With r²SCAN, we obtain for MoCr$_3$ in No. 225 a volume of 13 Å³ per atom.